Simulation summary

DFT-PBEsol gives CrVAs2 (space group P-3m1) a density of 6.810 g/cc, a ⟨dNN⟩ of 2.479 Å, a lattice constant a of 3.495 Å, a lattice parameter c of 5.827 Å and a mean distance d_avg of the 6 nearest atoms from the Cr site of 2.469 Å.
DFT-PBEsol gives InNbC2 (space group P63mc) a density of 6.312 g/cc, a ⟨dNN⟩ of 2.050 Å, a lattice constant a of 3.533 Å, a lattice parameter c of 11.28 Å and a mean distance d_avg of the 4 nearest atoms from the Nb site of 2.074 Å.
DFT-PBEsol gives PbSiAs2 (space group R3m) a density of 5.969 g/cc, a ⟨dNN⟩ of 2.538 Å, a lattice constant a of 4.465 Å, a lattice parameter c of 18.61 Å and an average distance from the As site to its first coordination shell of 2.585 Å.
DFT-PBE predicts that Pt3Pd3Si2 (space group Pmmm) has a density of 13.59 g/cc, a ⟨dNN⟩ of 2.728 Å, a lattice constant a of 3.886 Å, a b-axis length of 3.937 Å, a lattice parameter c of 7.675 Å and a mean distance d_avg of the 12 nearest atoms from the Pd site of 2.747 Å.
DFT-PBE predicts that cubic zirconia (space group Fm-3m) has a density of 6.163 g/cc, a ⟨dNN⟩ of 2.209 Å, a lattice constant a of 5.102 Å and a mean distance d_avg of the 8 nearest atoms from the Zr site of 2.209 Å. When it is measured, the density is 6.09 g/cm³ (cubic fluorite) and a = 5.08 Å (fluorite).
DFT-PBE predicts that β-silicon nitride (P63 before optimization) has a density of 3.134 g/cc, a ⟨dNN⟩ of 1.744 Å, a lattice constant a of 7.661 Å, a lattice parameter c of 2.925 Å and a minimum nearest-neighbour distance for Si of 1.742 Å. In the lab, Si3N4 (P63/m) shows a density of 3.196 g/cm³ (β, powder, X-ray density, X-ray diffraction) and a = 7.608, c = 2.91 Å (β).
DFT-r2SCAN predicts that MgAl2HfO6 (space group P4/mmm) has a density of 6.204 g/cc, a ⟨dNN⟩ of 1.948 Å, a lattice constant a of 3.595 Å, a lattice parameter c of 7.306 Å and a mean distance d_avg of the 12 nearest atoms from the Mg site of 2.651 Å.
DFT-r2SCAN gives lithium tantalate (LiTaO3) (space group R-3c) a density of 7.363 g/cc, a ⟨dNN⟩ of 1.968 Å, a lattice constant a of 5.187 Å, a lattice parameter c of 13.70 Å and a mean distance d_avg of the 6 nearest atoms from the Ta site of 1.986 Å. Measurements on it find a = 5.22, c = 13.763 Å (trigonal). Measurements on LiTaO3 (R3c) find a density of 7450 kg/m³ (single crystal, trigonal 3m).
DFT-PBEsol gives CoMo (space group Pm-3m) a density of 9.899 g/cc, a ⟨dNN⟩ of 2.565 Å, a lattice constant a of 2.962 Å and a mean distance d_avg of the 8 nearest atoms from the Co site of 2.565 Å.
DFT-PBEsol predicts that ordered Sn0.4Si0.6 (space group Imm2) has a density of 4.231 g/cc, a ⟨dNN⟩ of 2.454 Å, a lattice constant a of 4.120 Å, a b-axis length of 20.77 Å, a lattice parameter c of 5.899 Å and a mean distance d_avg of the 4 nearest atoms from the Sn site of 2.629 Å.
DFT-PBEsol gives FeMn (space group P4/mmm) (remark: doubtful) a density of 9.126 g/cc, a ⟨dNN⟩ of 2.421 Å, a lattice constant a of 2.421 Å, a lattice parameter c of 3.438 Å and a mean distance d_avg of the 12 nearest atoms from the Mn site of 2.425 Å.
DFT-PBEsol predicts that SrCdAsCl (space group Pmm2) has a density of 4.988 g/cc, a ⟨dNN⟩ of 2.870 Å, a lattice constant a of 4.093 Å, a b-axis length of 6.253 Å, a lattice parameter c of 4.037 Å and a mean distance d_avg of the 4 nearest atoms from the Cl site of 2.875 Å.
DFT-PBE gives Ta2NbCN2 (space group Cm) a density of 11.63 g/cc, a ⟨dNN⟩ of 2.103 Å, a lattice constant a of 10.52 Å, a b-axis length of 5.859 Å, a lattice parameter c of 5.267 Å and a β (conventional cell) of 119.5 °.
DFT-PBEsol gives face-centered cubic erbium (-0.8% axial strain in the [001] direction) a density of 9.182 g/cc, a ⟨dNN⟩ of 3.491 Å, a shortest Er–neighbor distance in the first coordination shell of 3.491 Å, a distance from erbium to the furthest atom in its first coordination sphere of 3.510 Å and a mean transverse normal strain of 0.299 %. Measurements on unstrained Er (hexagonal, P63/mmc) find a density of 9044 kg/m³.
PBE+D3(BJ) gives Hg2Au2O5 (space group P-3m1) a density of 11.93 g/cc, a ⟨dNN⟩ of 2.260 Å, a lattice constant a of 3.410 Å, a lattice parameter c of 12.10 Å and a mean distance d_avg of the 6 nearest atoms from the Hg site of 2.518 Å.
DFT-PBE predicts that Zn4SSe2Te (space group Fmm2) has a density of 4.999 g/cc and a ⟨dNN⟩ of 2.440 Å.
DFT-PBE gives ordered Rb0.5Li1.5O (space group P-3m1) a density of 1.826 g/cc, a ⟨dNN⟩ of 2.046 Å, a lattice constant a of 5.290 Å, a lattice parameter c of 5.190 Å and a mean distance d_avg of the 2 nearest atoms from the Li site of 1.753 Å.
PBE+D3(BJ) gives TaMoN2Br2 (space group P-6m2) a density of 8.323 g/cc, a ⟨dNN⟩ of 2.372 Å, a lattice constant a of 3.130 Å, a lattice parameter c of 10.93 Å and a mean distance d_avg of the 3 nearest atoms from the Br site of 2.619 Å.
DFT-PBEsol gives cesium bromide (CsBr) (space group F-43m) a density of 2.735 g/cc, a ⟨dNN⟩ of 3.475 Å, a lattice constant a of 8.025 Å and a minimum nearest-neighbour distance for Cs of 3.475 Å. When CsBr (CsCl type, Pm-3m) is measured, the density is 4.44 g/cm³ (293 K).
DFT-PBEsol predicts that Sn2As2O7 (space group P21/c) has a density of 4.511 g/cc, a ⟨dNN⟩ of 1.774 Å, a lattice constant a of 5.364 Å, a b-axis length of 10.10 Å, a lattice parameter c of 7.454 Å and a β (conventional cell) of 114.5 °.
DFT-PBE gives fcc indium a density of 7.003 g/cc, a ⟨dNN⟩ of 3.377 Å, a lattice constant a of 4.775 Å and a mean distance d_avg of the 12 nearest atoms from the In site of 3.377 Å. In experiments on In (face-centred tetragonal, I4/mmm), the density is 7.3 g/cm³ (293.2 K).
DFT-PBEsol gives PtPdNiSi (space group Pmc21) a density of 11.91 g/cc, a ⟨dNN⟩ of 2.348 Å, a lattice constant a of 2.750 Å, a b-axis length of 7.115 Å, a lattice parameter c of 5.536 Å and a mean distance d_avg of the 8 nearest atoms from the Ni site of 2.511 Å.
DFT-PBE gives ordered Mg0.5Zn2.5Sb2 (space group P-42m) a density of 5.261 g/cc, a ⟨dNN⟩ of 2.757 Å, a lattice constant a of 6.367 Å, a lattice parameter c of 6.527 Å and a mean distance d_avg of the 6 nearest atoms from the Sb site of 2.781 Å.
DFT-PBE gives SbGaAs2 (space group P-4m2) a density of 4.893 g/cc, a ⟨dNN⟩ of 2.597 Å, a lattice constant a of 4.193 Å, a lattice parameter c of 6.588 Å and a mean distance d_avg of the 4 nearest atoms from the Sb site of 2.825 Å.
DFT-PBE gives InBPAs (space group R3m) a density of 4.895 g/cc, a ⟨dNN⟩ of 2.224 Å, a lattice constant a of 3.719 Å, a lattice parameter c of 19.68 Å and a mean distance d_avg of the 4 nearest atoms from the B site of 2.183 Å.
DFT-PBEsol predicts that ordered AlAs0.75Sb0.25 (space group Cm) has a density of 3.861 g/cc, a ⟨dNN⟩ of 2.487 Å, a lattice constant a of 15.21 Å, a b-axis length of 4.097 Å, a lattice parameter c of 7.085 Å and a β (conventional cell) of 117.7 °.
DFT-PBEsol gives Na2ZnSnO4 (space group C2221) a density of 4.075 g/cc, a ⟨dNN⟩ of 2.032 Å, a lattice constant a of 7.980 Å, a b-axis length of 8.058 Å and a mean distance d_avg of the 4 nearest atoms from the Sn site of 1.969 Å.
rev-vdW-DF2 gives HfSnTe4 (space group P3m1) a density of 7.034 g/cc, a ⟨dNN⟩ of 2.928 Å, a lattice constant a of 4.027 Å, a lattice parameter c of 13.57 Å and a mean distance d_avg of the 6 nearest atoms from the Hf site of 2.902 Å.
DFT-PBE gives Sr2NbTiO6 (space group I4/m) a density of 5.348 g/cc, a ⟨dNN⟩ of 2.139 Å, a lattice constant a of 5.646 Å and a lattice parameter c of 8.026 Å.
DFT-PBEsol gives ordered PbS0.8Se0.2 (space group I-4m2) a density of 5.772 g/cc, a ⟨dNN⟩ of 2.843 Å, a lattice constant a of 4.668 Å, a lattice parameter c of 32.83 Å and a mean distance d_avg of the 4 nearest atoms from the Pb site of 2.854 Å.
DFT-PBE predicts that GePbCSn (space group P3m1) has a density of 7.364 g/cc, a ⟨dNN⟩ of 2.380 Å, a lattice constant a of 3.498 Å, a lattice parameter c of 8.734 Å and an average distance from the Pb site to its first coordination shell of 2.388 Å.
DFT-PBE gives AgAs2 (space group I4/mcm) a density of 7.125 g/cc, a ⟨dNN⟩ of 2.552 Å, a lattice constant a of 6.592 Å, a lattice parameter c of 5.529 Å and a minimum nearest-neighbour distance for Ag of 2.764 Å.